Crystal & Symmetry & Case & Method & Remark & N(E) within ~0.2 eV of E$_{F}$ [states/eV per atom] \\
\hline
rhombohedral Bi & R-3m & (10-11) surface, 7.5 Å film & optB86b-vdW & doubtful & 0.199 \\